crystal  symmetry  functional  formation energy [eV/atom]
In₄Te₂SeS  No. 156  PBE+D3(BJ)  -0.4